Computed values

Task: estimate the HSE06+rVV10 on r²SCAN+rVV10 geometries result for one niobium atom on an unsupported 1T-phase PtSe2 monolayer with one selenium vacancy on the upper side (remark: the same calculation in r2SCAN+rVV10 missed its lab check; a lower state that displaces an atom of the sheet isn't counted).
Answer: binding energy (at its deepest site, against the free atom, positive if bound) 6.50 eV

Q: What does harmonic transition-state theory on optB88-vdW//rev-vdW-DF2 give for the reaction RuCp(CO)* → Ru(Cp)* + CO* on Ru(0001) (remark: the same calculation in rev-vdW-DF2 missed its lab check on barriers)?
A: The log10 of the forward rate constant in s⁻¹ (200 °C) is 11.0, the log10 of the forward rate constant in s⁻¹ (300 °C) is 11.4, the log10 of the forward rate constant in s⁻¹ (400 °C) is 11.6 and the log10 of the backward rate constant in s⁻¹ (300 °C, per site at unit coverages) is 9.2.

Task: estimate the r2SCAN result for the 90° basal-plane Shockley partial in silicon carbide (P63mc, no. 186) (4H polytype, Burgers vector 1/3⟨1-100⟩, line along ⟨11-20⟩, glide plane (0001), core structure: glide set, with the single-period reconstruction, dipole array with cores 19 Å apart) (remark: not checked against measurements).
Answer: shortest Si-C bond (at the C core) 1.82 Å, longest Si-C bond (at the C core) 1.99 Å and C-C bond length (at the C core) 1.72 Å

Task: estimate the rev-vdW-DF2 result for the surface reaction N2H4(ads) → 2 NH2(ads) on Mo(110) with NH preadsorbed at a coverage of 7.1 nm⁻² (1.12 nm² surface supercell) (remark: this method missed its lab check on clean surfaces' barriers; the layer has a lower arrangement that the search missed; the search may have missed a lower arrangement of the layer).
Answer: activation barrier from the adsorbed reactant 0.29 eV, reverse activation barrier from the separately adsorbed products 3.17 eV and energy of the transition state less that on the clean surface, both relative to the gas 0.68 eV

Q: What does r²SCAN on r²SCAN+rVV10 geometries give for a Cl atom (in Cl3Hf; bonded to Hf, and to Zr of the surface; Cl-Hf 2.52 Å, Cl-surface Zr 2.73 Å) of the adsorbed product of the step HfCl4 → HfCl3* + Cl* on bare monoclinic ZrO2(-111) (coverage 0.75 per nm²) (remark: the product may have lower forms)?
A: The Bader charge of Cl (ground state) is -0.68 e, the Bader charge of Cl (with the core hole, counting its charge) is 0.04 e and the adsorbate's gain of Bader electrons with the core hole (which overstates the charge transfer) is 0.24.

Q: What does rev-vdW-DF2//r²SCAN+rVV10 give for the reaction C6H9* + H2 → hexyne + H* at a full inhibitor layer of 3-hexyne (bound by hexyne → C6H9* + ½ H2; 2.7 per nm²) on pristine Cu(111) (1.48 nm² surface unit cell) (remark: r2SCAN+rVV10 missed its lab check on layers' densities and losses)?
A: The reaction energy (from the separated reactants to the adsorbed products) is -1.05 eV, the reaction energy (from the separated reactants to the separated products) is 0.24 eV and the desorption energy of the gaseous product is 1.29 eV.

Task: estimate the HSE06 ΔSCF result for an O atom (bonded to 1 Al at 1.88 Å and 2 Hf at 2.05 to 2.16 Å; 2.8 Å from the defect's centre; 1.7 Å into the amorphous HfO2 from the interface) at an O vacancy (charge +2; 3.1 Å into the amorphous HfO2 from the interface) in a stack of amorphous HfO2 on amorphous Al2O3 (remark: atoms' shifts narrowly missed their lab check; one small model of the interface).
Answer: core-level O 1s binding-energy shift (relative to the same atom without the defect) 0.87 eV

Q: What does CCSD(T)//ωB97X-D3(BJ) give for the unimolecular decomposition of SeO2F2(g) to SeO2F(g) and F(g) (remark: not checked against measurements)?
A: The bond dissociation energy at 0 K is 3.51 eV.

Q: What does scalar-relativistic r²SCAN give for an isolated neutral Os–Bi atom pair (best candidate found for the electronic ground state)?
A: The highest occupied orbital energy (1 Å apart) is -4.28 eV, the highest occupied orbital energy (1.1 Å apart) is -4.50 eV, the highest occupied orbital energy (1.2 Å apart) is -4.23 eV, the highest occupied orbital energy (1.3 Å apart) is -3.89 eV, the highest occupied orbital energy (1.4 Å apart) is -4.09 eV and the highest occupied orbital energy (1.5 Å apart) is -4.90 eV.

Q: What does PBEsol on r²SCAN geometries give for amorphous Si3N4 with one added Sn atom (0 charge state, average over supercells) (remark: not checked against measurements; a learned potential made the glass; the guest binds to a flaw of the glass in some cells; may be too low, as a lower state was found; an electronic state is unsure; a lower path may be missing)?
A: The barrier to migrate 10 Å from its lowest site is 5.63 eV.

Task: estimate the harmonic transition-state theory on rev-vdW-DF2 result for the PH(a) → H(a) + P(a) dissociation step on the Al-terminated (001) facet of θ-CuAl2 (remark: this method missed its lab check on barriers).
Answer: log10 of the forward rate constant in s⁻¹ (200 °C) 10.3, log10 of the forward rate constant in s⁻¹ (300 °C) 10.8, log10 of the forward rate constant in s⁻¹ (400 °C) 11.1 and log10 of the backward rate constant in s⁻¹ (300 °C, per site at unit coverages) 7.5

Task: estimate the r2SCAN result for an O atom (bonded to 2 Ga and 2 Zn; 3.97 Å from the defect) at an O vacancy (charge +2; the missing O was bonded to 3 In and 1 Zn; nearest metals In at 1.8 Å, Zn at 2.2 Å, In at 2.4 Å, In at 2.6 Å and Zn at 3.3 Å) in amorphous InGaZnO4 (cooled at 270 K/ps) (remark: such values missed their lab check; a learned potential made the glass; includes a lasting rearrangement of the glass).
Answer: quadrupole coupling C_Q of ¹⁷O -3.03 MHz and field-gradient asymmetry η 0.42

Task: estimate the HSE06 result for Pd adatom on free-standing monolayer InSe (remark: such sites, shapes and spins missed their lab check).
Answer: Bader charge of the Pd atom (charge 0) -0.24 e, net spin moment (charge -1) 1 μB, distance from the Pd atom to its nearest neighbour, Se (charge -1) 2.42 Å, height of the Pd atom above the sheet's outer atomic plane (charge -1) 0.11 Å and Bader charge of the Pd atom (charge -1) -0.23 e

Q: What does LDA give for wurtzite AlN co-doped with Ca (8.33% of cation sites) and Si (8.33% of cation sites) ((0001)-oriented film at +3% biaxial strain, single Al40Ca4Si4N48 special quasirandom structure) (remark: not checked against measurements)?
A: The static permittivity perpendicular to c (at fixed strain) is 9.39 and the static permittivity along c (at fixed strain) is 11.02.

Q: What does r²SCAN-D4//ωB97X-D3(BJ) give for the gas-phase dissociative ionization e⁻ + Sb(CF3)Cl2 → Sb(CF3)Cl + Cl⁺ + 2 e⁻ (remark: not checked against measurements)?
A: The thermochemical threshold energy at 0 K is 16.39 eV.

Task: estimate the r2SCAN result for an O atom (bonded to 3 In at 2.06 to 2.18 Å) (the lower in coupling of 2 such) in amorphous In-Ga-Zn oxide (In:Ga:Zn = 10:1:1) (defect-free, quenched sample 1) (remark: such values missed their lab check; a learned potential made the glass).
Answer: quadrupole coupling C_Q of ¹⁷O -3.98 MHz and field-gradient asymmetry η 0.85

Q: What does PBEsol on rescaled r²SCAN geometries give for a free-standing 1.11 nm thick (0001) film of MoP (P-6m2) (7 atomic layers, both faces Mo-terminated, with 5.5 N atoms/nm² adsorbed in an ordered layer on the top face)?
A: The density of states at the Fermi level (per atom of the conductor) is 0.719 states/(eV atom).

Q: What does HSE06 (partly with r²SCAN force constants) + T-matrix and Boltzmann transport give for interstitial Li in wurtzite ZnO (P63mc) (charge +1, no free-carrier scattering, 1e20 defects/cm³, averaged over directions) (remark: the same calculation in r2SCAN missed its lab check on dopants that give free carriers; the defect's scattering is probably a little low)?
A: The lattice thermal conductivity at 300 K (with only the defect's force-constant change, as if it had no mass) is 43.0 W/(m K).

Task: estimate the r²SCAN+rVV10 with HSE06 band edges result for B_W in 2H-tungsten disulfide (remark: this method missed its lab check).
Answer: highest stable charge 0.00 e and lowest stable charge -2 e

Q: What does r²SCAN+rVV10 give for one CO molecule in amorphous organosilicate dielectric (SiCOH) containing one -CH3 group per silicon atom (simulated as Si22C22O33H66) (bottleneck geometry for a single cell: centre to nearest atom of the empty glass 1.75 Å, shortest guest–glass separation C···H 2.43 Å) (remark: not checked against measurements; the glass is a bond-switching model; what the saddle joins is unconfirmed; the top is approximate, as no saddle converged)?
A: The barrier to permeation (highest point of the easiest path through the glass, relative to the free gas) is 0.05 eV, the barrier to diffusion (highest point of the easiest path through the glass, relative to the lowest site) is 0.26 eV and the zero-point correction to the barrier to permeation is 0.03 eV.

Task: estimate the r²SCAN+rVV10 result for SiMe3(OMe) adsorbed on bare Rh(111) (coverage 1.01 per nm², intact) (remark: this method missed its lab check).
Answer: adsorption energy (negative if bound) -1.03 eV

Task: estimate the B2GP-PLYP-D3(BJ)//ωB97X-D3(BJ) result for the gas-phase dissociative ionization e⁻ + In(NHMe)3 → In(NHMe)2 + NHMe⁺ (rearranged) + 2 e⁻ (remark: not checked against measurements).
Answer: thermochemical threshold energy at 0 K 8.61 eV

Q: What does PBE0-D3(BJ) on r²SCAN+rVV10 geometries give for the reaction Si-N + HF → Si-F + H-N of one molecule with one Si-N bond in Si40O40N18C10H14 model of amorphous SiOCN with 11 at.% hydrogen (single representative site, bond length 1.77 Å, nearest neighbors 1 O, 2 N and 1 C for the attacked Si and 3 Si for the leaving N, Si–N–Si angles of 107° and 122° with the breaking bond) (remark: the same calculation in r2SCAN+rVV10 missed its lab check on reaction energies; the glass is a bond-switching model; the molecule splits at another bond first; the attacked bond doesn't fully break)?
A: The reaction energy (from the free gas and the empty glass, negative if favourable) is 0.34 eV.

Task: estimate the HSE06 on r²SCAN geometries result for an O atom (bonded to 2 In and 2 Zn; 2.91 Å from the defect) at an O vacancy (charge 0; the missing O was bonded to 1 In, 1 Ga and 1 Zn; nearest metals Ga at 1.6 Å, Zn at 1.7 Å, In at 2.3 Å, In at 3.0 Å and Zn at 3.1 Å) in amorphous In-Ga-Zn oxide (In:Ga:Zn = 4:2:3) (remark: such values missed their lab check; a learned potential made the glass).
Answer: quadrupole coupling C_Q of ¹⁷O 3.29 MHz